First-principles data

Calculations on NaLi3H4 (space group Pm-3m) with DFT (PBEsol) yield an effective mass of electrons of 0.36 m_0.

Calculations on MgPbF4 (space group P4/mmm) with r2SCAN meta-GGA yield an effective mass of electrons of 0.89 m_0.